Computed values

monoclinic Na₂Li₂IrO₄(001) slab in C2/m, 6.0 Å slab; r²SCAN+rVV10; maximum spin magnetic moment on a single atom 0.538 μB